{"formula": "Tb₂Ni₃B₆", "sg": "Cmmm, no. 65", "xc": "r2SCAN", "ΔHf [eV per atom]": -0.6}
{"formula": "ZnSiAsP", "sg": "I2₁2₁2₁, no. 24", "xc": "r2SCAN+rVV10", "mean atomic volume [Å3/atom]": 20}
{"formula": "PbTi2O6", "sg": "Pbcn", "xc": "r2SCAN", "theoretical density [g cm⁻³]": 6.54, "signed distance to the hull of all other phases (positive above) [meV/atom]": 13, "cohesion energy [eV per atom]": 5.77}
{"formula": "perovskite YVO₃", "sg": "Pnma, no. 62", "case": "reaction: uptake_O2", "xc": "the RPA on a reaction (on r2SCAN's orbitals)", "energy released by reactive uptake of O₂ in the random-phase approximation [eV per molecule]": 5.81}
{"formula": "BaY2Si3O10", "sg": "P21/m", "xc": "HSE06, with r2SCAN's spin-orbit correction", "theoretical photodiode Eg [eV]": 6.67}
{"formula": "La₂ZrS₅", "sg": "Pnma, no. 62", "xc": "r2SCAN", "largest principal value of the r2SCAN BTE lattice thermal conductivity tensor at 300 K [W/m-K]": 2.68}
{"formula": "Sc4HfN5", "sg": "I4/mmm", "case": "(110) surface", "xc": "r2SCAN", "E_surf [J/m²]": 1.5}
{"formula": "CrFeCo₄Al₂", "sg": "R-3m, no. 166", "xc": "r2SCAN", "bulk modulus K [GPa]": 207}
{"formula": "CuSi₂P₃", "sg": "Cc, no. 9", "xc": "PBEsol, with HSE06's band energies", "electron transport lifetime τtr [fs]": 95, "μe (best axis, full e–ph matrix elements) [cm²/(V s)]": 850, "abs(S) at ne = 10¹⁸ cm⁻³ (same model) [uV/K]": 380, "conduction-band density-of-states mass from the HSE06 band structure [m0]": 0.65, "electron mobility weighted by the density-of-states effective mass to the power 3/2 [cm²/(V s)]": 230}
{"formula": "Mn", "sg": "Im-3m, no. 229", "xc": "r2SCAN+rVV10", "theoretical density [g cm⁻³]": 6.19, "signed distance to the hull of all other phases (positive above) [meV/atom]": 0, "cohesion energy [eV per atom]": 3.46, "DOS at the Fermi level [per eV per atom]": 0.70, "experiment": "density = 6.24 g/cm³ (δ, high-temperature phase, first solid formed on freezing); Mn (I-43m): cohesive energy = 68 kcal/mol (298 K)"}
{"formula": "Sr₂PdO₃", "sg": "Immm, no. 71", "xc": "r2SCAN+rVV10", "theoretical density [g cm⁻³]": 6.13, "signed distance to the hull of all other phases (positive above) [meV/atom]": -39, "cohesion energy [eV per atom]": 5.14, "experiment": "density = 6.06 g/cm³ (X-ray density, X-ray powder diffraction)"}
{"formula": "LiAlTiO₄", "sg": "Imma, no. 74", "xc": "HSE06", "theoretical minimum direct band gap [eV]": 4.34}
{"formula": "cubic Laves phase SrRh₂", "xc": "r2SCAN", "√⟨v_F²⟩ [10⁵ m/s]": 4.18, "a-axis plasma frequency [eV]": 4.38, "plasma frequency ωp along b [eV]": 4.38, "plasma frequency for light polarized along c [eV]": 4.38}
{"formula": "MnPd₄Au₃", "sg": "I4/mmm, no. 139", "xc": "Meep, on r2SCAN", "wire-grid polarizer extinction ratio at 193 nm [dB]": 13.4, "193 nm transmittance as a wire-grid polarizer [%]": 24}
{"formula": "Zr6RuO", "sg": "P-1", "xc": "r2SCAN", "spectral bandwidth of optical hyperbolicity [eV]": 0.00, "chroma C*": 2, "CIELAB lightness": 79, "red–green coordinate a*": 0.00, "CIE b*": 2, "lowest of the three principal plasma energies [eV]": 2.05}
{"formula": "CdAl₄As₄S", "sg": "R3m, no. 160", "xc": "r2SCAN", "remark": "without LO-TO splitting", "maximum zone-center phonon frequency (no LO-TO splitting) [cm-1]": 457}